monoclinic MgCdO2 (Cm), native Cd interstitial (Cd_i), optimal growth conditions for forming the defect; r²SCAN with HSE06 band edges (remark: further charges may be stable); defect formation energy at the valence band maximum (q = +2): -1.98 eV; defect formation energy at the valence band maximum (q = +1): 0.19 eV; defect formation energy at the valence band maximum (q = 0): 2.55 eV
hexagonal Sr3Ta6Si4O26 (P-62m), Si vacancy (V_Si), optimal growth conditions for forming the defect; r²SCAN with HSE06 band edges; defect formation energy at the valence band maximum (q = +4): 0.19 eV
tetragonal dysprosium niobate (DyNbO4) (I41/a), Cl incorporated on the O sublattice (Cl_O), optimal growth conditions for forming the defect; r²SCAN with HSE06 band edges; defect formation energy at the valence band maximum (q = +1): -1.74 eV
orthorhombic Ca3SiO (Pnma), O-on-Si antisite defect (O_Si), optimal growth conditions for forming the defect; r²SCAN with HSE06 band edges (remark: further charges may be stable); defect formation energy at the valence band maximum (q = +2): 2.34 eV
HfTiO4 (P-1), Nb on Hf's site, in the growth that favours it most; r²SCAN with HSE06 band edges; defect formation energy at the valence band maximum (q = +1): -3.36 eV; defect formation energy at the valence band maximum (q = 0): 0.58 eV; defect formation energy at the valence band maximum (q = -1): 4.80 eV
trigonal Ba3P6O6N8 (P-3), native N interstitial (N_i), in equilibrium with the host's decomposition products; r²SCAN with HSE06 band edges (remark: further charges may be stable); defect formation energy at the valence band maximum (q = +3): 1.68 eV; defect formation energy at the valence band maximum (q = +2): 2.30 eV
rhombohedral Na4CdU3N8 (R-3m), Nb incorporated on the U sublattice (Nb_U), in equilibrium with the host's decomposition products; r²SCAN with HSE06 band edges; defect formation energy at the valence band maximum (q = -1): 1.94 eV
orthorhombic Ba3Ti2O7 (Fmm2), La incorporated on the Ba sublattice (La_Ba), 4a site at x = 0, y = 0, z = 0, growth conditions giving the lowest defect formation energy; r²SCAN with HSE06 band edges (remark: further charges may be stable); defect formation energy at the valence band maximum (q = +1): -3.39 eV
SrMgGe (Pnma), interstitial Sr, in the growth that favours it most; r²SCAN with HSE06 band edges (remark: further charges may be stable); defect formation energy at the valence band maximum (q = +2): 2.98 eV; defect formation energy at the valence band maximum (q = +1): 3.35 eV; defect formation energy at the valence band maximum (q = 0): 3.73 eV
orthorhombic hafnia (HfO2) (Pca21), Cr incorporated on the Hf sublattice (Cr_Hf), optimal growth conditions for forming the defect; r²SCAN with HSE06 band edges; defect formation energy at the valence band maximum (q = +2): -0.95 eV; defect formation energy at the valence band maximum (q = +1): -0.01 eV; defect formation energy at the valence band maximum (q = 0): 1.43 eV; defect formation energy at the valence band maximum (q = -1): 3.43 eV; defect formation energy at the valence band maximum (q = -2): 7.91 eV; defect formation energy at the valence band maximum (q = -3): 13.90 eV
Na8Ga2O7 (P21/c), Mg on Ga's site, site 4e at 0.19 0.72 0.15, in the growth that favours it most; r²SCAN with HSE06 band edges (remark: further charges may be stable); defect formation energy at the valence band maximum (q = 0): 0.58 eV
orthorhombic barium tetratitanate (BaTi4O9) (Pmmn), Nb incorporated on the Ti sublattice (Nb_Ti), 4e (0.25, 0.54, 0.69), under optimal growth conditions for forming this defect; r²SCAN with HSE06 band edges; defect formation energy at the valence band maximum (q = +1): -3.48 eV; defect formation energy at the valence band maximum (q = -1): 4.58 eV
akimotoite (magnesium metasilicate) (R-3), Al incorporated on the Si sublattice (Al_Si), optimal growth conditions for forming the defect; r²SCAN with HSE06 band edges (remark: further charges may be stable); defect formation energy at the valence band maximum (q = +1): 2.30 eV
tetragonal CdZnTe2 (I-42d), Mn incorporated on the Zn sublattice (Mn_Zn), optimal growth conditions for forming the defect; r²SCAN+rVV10 with HSE06 band edges; defect formation energy at the valence band maximum (q = +1): 0.22 eV; defect formation energy at the valence band maximum (q = 0): 0.08 eV
IrV3O9 (C2/c), Co on Ir's site, in the growth that favours it most; r²SCAN with HSE06 band edges; defect formation energy at the valence band maximum (q = 0): 0.65 eV
Hf3O3N2 (Cm), Al on Hf's site, site 2a at 0 0 0, in the growth that favours it most; r²SCAN with HSE06 band edges (remark: further charges may be stable); defect formation energy at the valence band maximum (q = 0): 3.36 eV; defect formation energy at the valence band maximum (q = -1): 3.81 eV
rhombohedral YZnPO (R-3m), N incorporated on the O sublattice (N_O), optimal growth conditions for forming the defect; r²SCAN with HSE06 band edges; defect formation energy at the valence band maximum (q = 0): 0.92 eV; defect formation energy at the valence band maximum (q = -1): 0.94 eV
tetragonal aluminium tantalate (AlTaO4) (I41md), W incorporated on the Ta sublattice (W_Ta), optimal growth conditions for forming the defect; r²SCAN with HSE06 band edges; defect formation energy at the valence band maximum (q = +1): -2.35 eV; defect formation energy at the valence band maximum (q = 0): 0.58 eV; defect formation energy at the valence band maximum (q = -1): 4.50 eV
MgCd2ZnO4 (Imma), Zn on Mg's site, in the growth that favours it most; r²SCAN with HSE06 band edges; defect formation energy at the valence band maximum (q = 0): 0.12 eV
orthorhombic Ba4MgSi2N6 (Fddd), Mg-on-Ba antisite defect (Mg_Ba), 16g (0.12, 0.12, 0.29), in the defect's most favourable growth limit; r²SCAN with HSE06 band edges (remark: further charges may be stable); defect formation energy at the valence band maximum (q = 0): 1.15 eV
orthorhombic tungsten(VI) oxide (Pbcn), Ta incorporated on the W sublattice (Ta_W), optimal growth conditions for forming the defect; r²SCAN with HSE06 band edges; defect formation energy at the valence band maximum (q = -1): 2.63 eV
weberite-type Y3TaO7 (C2221), Gd incorporated on the Y sublattice (Gd_Y), 4a site at x = -0.03, y = 0, z = 0, growth conditions giving the lowest defect formation energy; r²SCAN with HSE06 band edges (remark: Its formation energy is below zero at every Fermi level, so either the crystal takes up this defect in bulk, or a competing phase that would limit it isn't listed); defect formation energy at the valence band maximum (q = 0): -0.11 eV; defect formation energy at the valence band maximum (q = -1): 4.40 eV; defect formation energy at the valence band maximum (q = -2): 8.47 eV
monoclinic Ca3HfZr2N6 (C2/m), Pr incorporated on the Ca sublattice (Pr_Ca), 2a site at x = 0, y = 0, z = 0, growth conditions giving the lowest defect formation energy; r²SCAN with HSE06 band edges (remark: further charges may be stable); defect formation energy at the valence band maximum (q = 0): 0.04 eV
rhombohedral CdInSbTe (R3m), Mn incorporated on the In sublattice (Mn_In), optimal growth conditions for forming the defect; r²SCAN+rVV10 with HSE06 band edges; defect formation energy at the valence band maximum (q = 0): 1.06 eV; defect formation energy at the valence band maximum (q = -1): 1.21 eV